DFT results

Compound; System; Method; Remark; Result
clean Ru(10-10) surface; "reaction MoO2Cl2 → MoO2Cl* + Cl* at a full inhibitor layer of (dimethylamino)trimethylsilane (bound by SiMe3(NMe2) → SiC5H14N* + ½ H2; 2.2 per nm²), less one molecule per cell,, 0.92 nm² periodic slab, gas held at 10 Pa"; transition-state theory on r2SCAN+rVV10; "not checked against measurements; its electronic state is in doubt; r2SCAN+rVV10's magnetism here may be an artefact; with estimated vibrations"; log10 of the reverse rate constant in s⁻¹ (400 °C) 9.4
clean Cu(100) surface; "reaction Ru(tmm)(CO)3 → Ru(tmm)(CO)2* + CO* (Ru(tmm)(CO)3 = tricarbonyl(trimethylenemethane)ruthenium) at a full inhibitor layer of butanethiol (bound by BuSH → C4H9S* + ½ H2; 5.9 per nm²), 1.01 nm² periodic slab, gas held at 10 Pa"; transition-state theory on optB88-vdW//r2SCAN+rVV10; "not checked against measurements; a higher saddle may lie on the way; a product has no bond to the surface, and might desorb; a surface atom is drawn up, over an unknown barrier; an unconfirmed saddle; with estimated vibrations"; log10 of the reverse rate constant in s⁻¹ (250 °C) 6.9
tungsten (110) surface with an ordered (2×1) oxygen adlayer in three-fold hollows at half-monolayer coverage; "reaction [C4H9S]* + MoCl5 → Cl* + [C4H9S]MoCl4* at a full inhibitor layer of butanethiol (bound by BuSH → C4H9S* + ½ H2; 5.3 per nm²), less one molecule per cell,, 1.70 nm² periodic slab, gas held at 10 Pa"; transition-state theory on r2SCAN+rVV10; "not checked against measurements; each molecule is taken to wait as the bound ion; from a constrained structure, not a true saddle; the reference layer relaxed to a lower form; the top may be a constrained point on the way into the layer; with estimated vibrations"; log10 of the reverse rate constant in s⁻¹ (400 °C) 10.6
bare TiN(100) surface; "reaction [C6H5S]* + Mo(CO)6 → [C6H5S]Mo(CO)5* + CO at a full inhibitor layer of benzenethiol (bound by PhSH → C6H5S* + ½ H2; 2.8 per nm²), less one molecule per cell,, 1.78 nm² periodic slab, gas held at 10 Pa"; transition-state theory on r2SCAN+rVV10; "not checked against measurements; with estimated vibrations"; "log10 of the reverse rate constant in s⁻¹ (250 °C) 9.3; log10 of the reaction probability per collision (250 °C) -9.3"
clean Mo(110) surface; "reaction C8H17S* → C8H17* + S* at a full inhibitor layer of 1-octanethiol (bound by OctSH → C8H17S* + ½ H2; 5.9 per nm²), cell footprint 1.54 nm²"; transition-state theory on optB88-vdW//r2SCAN+rVV10; "r2SCAN+rVV10 missed its lab check on layers' densities and losses; the products may lie far above their lowest places; with estimated vibrations"; log10 of the reverse rate constant in s⁻¹ (250 °C) 8.6
amorphous HfO2 with 6.7 OH/nm²; "reaction [C4H9S]* + HfCp(OMe)3 → OMe* + [C4H9S]Hf(C5H5)(OMe)2 (HfCp(OMe)3 = (cyclopentadienyl)trimethoxohafnium) at a full inhibitor layer of butanethiol (bound by BuSH + OH* → C4H9S* + H2O; 3.3 per nm²), 1.19 nm² periodic slab, gas held at 10 Pa"; transition-state theory on r2SCAN+rVV10; "not checked against measurements; from a constrained structure, not a true saddle; in the adsorbed product the ligand only bridges to the surface; one patch of a glass that a learned potential made; with estimated vibrations"; log10 of the reverse rate constant in s⁻¹ (250 °C) 11.8